Simulation summary

- CuAu₃(111)/CaMg₂N₂(0001): r²SCAN+rVV10 (remark: this method failed a lab check: work of separation) work of separation 1.27 J/m²
- BaNb₄O₆(001)/Ir₄Si₅(001): r²SCAN+rVV10 work of separation 1.76 J/m², shortest distance across 1.70 Å, contact potential -1.12 eV